compound & space group & method & result \\
\hline
Ti2CrB6 & P6/mmm & r²SCAN & interband part of Im ε(ω) at a photon energy of 3 eV 13; interband part of Im ε(ω) at a photon energy of 5 eV 9.4 \\
YPd$_2$Ag & P4/mmm & r²SCAN & interband part of Im ε(ω) at a photon energy of 3 eV 15; interband part of Im ε(ω) at a photon energy of 5 eV 9.2 \\
Sr2YSe3 & P-3m1 & r2SCAN+rVV10 & interband part of Im ε(ω) at a photon energy of 0.5 eV 0.01; interband part of Im ε(ω) at a photon energy of 0.75 eV 0.49; interband part of Im ε(ω) at a photon energy of 1 eV 18; interband part of Im ε(ω) at a photon energy of 1.25 eV 5.5; interband part of Im ε(ω) at a photon energy of 1.5 eV 2.4; interband part of Im ε(ω) at a photon energy of 2 eV 0.68 \\
Ru$_2$InSi & P4/mmm & r²SCAN & interband part of Im ε(ω) at a photon energy of 0.5 eV 30; interband part of Im ε(ω) at a photon energy of 0.75 eV 12; interband part of Im ε(ω) at a photon energy of 1 eV 8.7; interband part of Im ε(ω) at a photon energy of 1.25 eV 7.5; interband part of Im ε(ω) at a photon energy of 1.5 eV 9.1; interband part of Im ε(ω) at a photon energy of 2 eV 14 \\
Y$_5$ZnS$_4$ & I4/m & r²SCAN & interband part of Im ε(ω) at a photon energy of 0.5 eV 31; interband part of Im ε(ω) at a photon energy of 0.75 eV 31; interband part of Im ε(ω) at a photon energy of 1 eV 27; interband part of Im ε(ω) at a photon energy of 1.25 eV 23; interband part of Im ε(ω) at a photon energy of 1.5 eV 20; interband part of Im ε(ω) at a photon energy of 2 eV 9.8 \\
Zr6Al7 & R-3m & r²SCAN & interband part of Im ε(ω) at a photon energy of 3 eV 16; interband part of Im ε(ω) at a photon energy of 5 eV 11 \\
Ag$_3$Au$_2$Zn$_8$ & R$\bar{3}$m & r²SCAN & interband part of Im ε(ω) at a photon energy of 3 eV 10; interband part of Im ε(ω) at a photon energy of 5 eV 4.0 \\
Ca$_2$Ir$_2$GaSn$_3$ & Cm & r²SCAN & interband part of Im ε(ω) at a photon energy of 3 eV 12; interband part of Im ε(ω) at a photon energy of 5 eV 7.7 \\
La$_3$RuIn$_3$Ge$_2$ & P$\bar{6}$2m & r²SCAN & interband part of Im ε(ω) at a photon energy of 3 eV 20; interband part of Im ε(ω) at a photon energy of 5 eV 7.0 \\
SrAg$_4$Sb$_2$ & R$\bar{3}$m & r²SCAN & interband part of Im ε(ω) at a photon energy of 3 eV 13; interband part of Im ε(ω) at a photon energy of 5 eV 6.3 \\
BaAu$_4$Zn$_2$ & I4/mmm & r²SCAN & interband part of Im ε(ω) at a photon energy of 3 eV 8.4; interband part of Im ε(ω) at a photon energy of 5 eV 4.7 \\
BaYb$_2$Sb$_2$ & P$\bar{3}$m1 & r2SCAN+rVV10 & interband part of Im ε(ω) at a photon energy of 3 eV 8.5; interband part of Im ε(ω) at a photon energy of 5 eV 6.4 \\
V$_4$AuSiC$_2$ & P$\bar{6}$m2 & r²SCAN & interband part of Im ε(ω) at a photon energy of 0.5 eV 51; interband part of Im ε(ω) at a photon energy of 0.75 eV 42; interband part of Im ε(ω) at a photon energy of 1 eV 49; interband part of Im ε(ω) at a photon energy of 1.25 eV 46; interband part of Im ε(ω) at a photon energy of 1.5 eV 33; interband part of Im ε(ω) at a photon energy of 2 eV 20 \\
Y$_6$GaSi$_2$ & Immm & r²SCAN & interband part of Im ε(ω) at a photon energy of 0.5 eV 43; interband part of Im ε(ω) at a photon energy of 0.75 eV 28; interband part of Im ε(ω) at a photon energy of 1 eV 23; interband part of Im ε(ω) at a photon energy of 1.25 eV 25; interband part of Im ε(ω) at a photon energy of 1.5 eV 24; interband part of Im ε(ω) at a photon energy of 2 eV 19 \\
Ba2Sn2Sb2P & C2/m & r2SCAN+rVV10 & interband part of Im ε(ω) at a photon energy of 0.5 eV 14; interband part of Im ε(ω) at a photon energy of 0.75 eV 8.9; interband part of Im ε(ω) at a photon energy of 1 eV 13; interband part of Im ε(ω) at a photon energy of 1.25 eV 11; interband part of Im ε(ω) at a photon energy of 1.5 eV 14; interband part of Im ε(ω) at a photon energy of 2 eV 13 \\
Ca2Pd6Sb3 & P-62m & r²SCAN & interband part of Im ε(ω) at a photon energy of 0.5 eV 42; interband part of Im ε(ω) at a photon energy of 0.75 eV 41; interband part of Im ε(ω) at a photon energy of 1 eV 29; interband part of Im ε(ω) at a photon energy of 1.25 eV 32; interband part of Im ε(ω) at a photon energy of 1.5 eV 26; interband part of Im ε(ω) at a photon energy of 2 eV 19 \\